First-principles data

compound, system, functional, remark, energy change on adsorption ΔE [eV]
H-terminated AlN(000-1), "reaction GaCl(g) → GaCl* (adsorption of a growth species), θ_H = 0.75 ML, cell area 1.00 nm²", RPBE//r²SCAN+rVV10, not checked against measurements, -0.62